First-principles data

revPBE run on hexagonal CdS (10-10) surface, 10.9 Å thin film (remark: doubtful: it includes the strain energy of another functional's geometry) finished: γ_surf = 0.32 J m⁻²
optB86b-vdW run on Cd2MgS3 (11-20) surface [P3m1, trigonal], 4.1 Å thin film (remark: doubtful: it includes the strain energy of another functional's geometry) finished: γ_surf = 0.53 J m⁻²
PET-OMAD-S (machine-learned potential) run on Sr2ZnWO6 [P21/c], (010) surface, 11.4 Å film finished: γ_surf = 1.21 J m⁻²
r²SCAN run on CaBe2Ge2-type ThNi2P2 (1 0 0) surface, 8.1 Å thin film finished: γ_surf = 1.23 J m⁻²
r²SCAN run on GeSiO4 (0 0 1) surface [P2_1/c, monoclinic], 9.4 Å thin film (remark: doubtful: it includes the strain energy of another functional's geometry) finished: γ_surf = 1.78 J m⁻²
GGA-PBE run on L12 Ni3Si (1 1 1) surface, 8.0 Å thin film (remark: doubtful: it includes the strain energy of another functional's geometry) finished: γ_surf = 1.86 J m⁻²
rVV10 run on wurtzite AlN [P63mc], (10-10) surface, 10.8 Å film (remark: doubtful: it includes the strain energy of another functional's geometry) finished: γ_surf = 2.43 J m⁻²
PET-OMAD-S (machine-learned potential) run on Ti2NP [R-3m], (11-20) surface, 4.8 Å film finished: γ_surf = 1.87 J m⁻²